Simulation summary

An As atom (bonded to 3 H, and to Si of the surface) of intact adsorbed AsH3 on clean β-Si3N4(0001) surface (adsorbate coverage of 0.67 per nm²) was studied in r2SCAN on r2SCAN+rVV10 geometries (remark: the surface is metastable, as it has a lower form; at best metastable, as a reacted form is lower), where its Q_Bader of As (ground state) equals 0.63 e, its final-state Bader charge of As, including the core-hole charge equals 0.39 e and its screening electrons gained by the adsorbate with the core hole (Bader count, which overstates charge transfer) equals 0.34.
A Sn–vacancy defect pair (Sn_In–v_Ga) in CuAu-type GaInAs2 (In and Ga in alternate (001) planes (the real alloy is mostly random), charge -2, atom: As with 1 Ga at 2.47 Å, 1 Sn at 2.59 Å and 1 In at 2.62 Å, 2.3 Å from the defect) was studied in DFT-r2SCAN, where its QTAIM atomic charge of As in the ground state equals -0.50 e and its Δq_Bader(As) relative to the pristine bulk equals 0.19 e.
Within DFT-r2SCAN, an As–Sn defect pair (As_Ga–Sn_Ga) in zincblende gallium arsenide (space group F-43m) (charge +1, atom: As with 3 As at 2.46 Å and 3 Ga at 3.09 Å, part of the defect) is found to have a QTAIM atomic charge of As in the ground state of 0.09 e and a Δq_Bader(As) relative to the pristine bulk of 0.76 e.